Computed values

When AlGaAs2 (Cm) is calculated with MACE-MPA-0+D3(BJ) (machine-learned potential), the maximum zone-centre vibrational frequency of the computational cell is 345.8 1/cm.
We ran LDA (VWN) on the orthorhombic Ti3Sn (001) surface (film thickness 9.5 Å) and found that its electronic DOS in a window of about ±0.2 eV centered on the Fermi energy is 1.447 states/eV per atom.
When neutral antisite Mn on the Ni sublattice in MnNiP (P-62m) (supercell of 27 atoms) is calculated with LDA, the electronic DOS in a window of about ±0.4 eV centered on the Fermi energy is 0.609 states/eV per atom, the spin polarization P close to the Fermi level is -37.70 %, the net μ_spin per cell is 24.05 Bohr magnetons and the largest on-site spin moment is 2.846 Bohr magnetons.
We ran PBEsol on the MgZrN2 (11-20) surface (R-3m) (film thickness 8.0 Å) and found that its calculated electronic band gap is 0.73 eV.
We ran optB88-vdW on As substituting for Se (site 3 of 4) in TiSnSe4 (P3m1) (1 in 16) (remark: doubtful) and found that its substitution energy E_sub is 1.52 eV.
When a neutral Al vacancy in YScAlN3 (P3m1) (24-atom cell, from the pure elements) is calculated with MACE-MPA-0+D3(BJ) (machine-learned potential), the defect formation energy is 7.19 eV.
We ran PBE on GaAlSb2 (R3m) (remark: doubtful: it includes the strain energy of another functional's geometry) and found that its heat of formation is -0.16 eV/atom.
When the NbReSi4 (100) surface (C2/m) (film thickness 7.9 Å) is calculated with PBEsol (remark: doubtful: it includes the strain energy of another functional's geometry), the surface formation energy is 2.34 J/m2.
When the delafossite silver aluminate (11-20) surface (R-3m) (film thickness 7.3 Å) is calculated with PBE, the surface formation energy is 1.15 J/m2.
We ran LDA on the (11-20) surface of PbHgS2 (R3m) (8.2 Å film) and found that its calculated electronic band gap is 1.26 eV.
When MgScIn5HfO12 (C2) is calculated with LDA (remark: doubtful: it includes the strain energy of another functional's geometry), the mixing enthalpy with respect to C2 MgSc6HfO12 and C2 MgIn6HfO12 is -3.043 meV/atom.
When Ba2ScTaO6 (P4/mmm) is calculated with PBE, the cell length a is 4.132 angstrom and the c-axis length is 8.402 angstrom.
We ran HSE06@PBE on W2MoS6 (Cm) and found that its calculated electronic band gap is 1.36 eV.
We ran PBEsol on hexagonal lanthanum chloride and found that its ⟨ε∞⟩ is 3.923, its directionally averaged long-wavelength refractive index is 1.981 and its Δn (ne − no) is 0.090. When LaCl3 (P63/m) is measured, the electronic permittivity is 3.71 (hexagonal, single crystal, along c, IR reststrahlen reflection fit) and the refractive index is 1.9 (hexagonal).
We ran LDA on NbWSe4 (P-6m2) and found that its electronic DOS in a window of about ±0.4 eV centered on the Fermi energy is 0.391 states/eV per atom.
We ran PBEsol on a (010) film of Ba2GeSi (about 8 Å thick (on the ordered crystal's own axes), with Pb for the outermost Si) and found that its electronic DOS in a window of about ±0.2 eV centered on the Fermi energy is 0.954 states/eV per atom.
When a neutral vacancy on the Si sublattice (site 2 of 2) in Ge3Si (P3m1) (32-atom simulation cell, Si-rich chemical potentials) is calculated with PBE (remark: doubtful: it includes the strain energy of another functional's geometry), the defect formation energy is 1.75 eV.
When the wurtzite indium nitride (10-10) surface (film thickness 12.3 Å) is calculated with LDA, the ionization energy is 5.34 eV.
When Ga substituting for Ge (site 2 of 3) in Ge3Si3N8 (Pm) (1/6 substitution) is calculated with HSE06, the calculated largest spacing between adjacent energy levels near the Fermi level is 3.866 eV and the calculated energy gap between occupied and unoccupied states is 0.000 eV.
We ran rVV10 on a sheet of NbWTe4 (Cm) (2 layers) and found that its average nearest-neighbour interatomic distance is 2.778 angstrom, its thickness excluding van der Waals radii is 10.88 angstrom and its average layer spacing d_avg is 7.019 angstrom.
We ran PBEsol on the (001) surface of TiO2 (Pnma) (9.0 Å film) and found that its average nearest-neighbour interatomic distance is 1.841 angstrom, its film thickness t from the outermost nuclear positions is 7.742 angstrom and its separation of the closest pair of atoms is 1.787 angstrom.
We ran HSE06 on wurtzite magnesium oxide (P63mc) and found that its calculated minimum vertical band gap is 5.084 eV. Measurements on MgO (Fm-3m) find a band gap of 7.7 eV (direct, optical).
When Zn substituting for Ga in GaAl2P3 (P3m1) (1/4 substitution) is calculated with PBEsol (remark: doubtful: it includes the strain energy of another functional's geometry), the substitution energy E_sub is 1.02 eV.
We ran MACE-MPA-0 (machine-learned potential) on scandium tantalate (I41md) and found that its heat of formation is -3.34 eV/atom.